Calculations on Ag in place of one Ti atom 2.2 Å below the TiN(100) surface with rev-vdW-DF2 (remark: run without spin, though it may be magnetic) yield an Ag z-coordinate relative to the top atoms of the clean slab (positive towards vacuum) of -1.95 Å, a shift of Ag from its lattice site of 0.25 Å, a shortest Ag–N distance of 2.23 Å, a shortest Ag–Ti distance of 2.80 Å, an atoms-in-molecules (AIM) charge of silver of 0.44 e and a greatest distance moved by a host atom of 0.36 Å.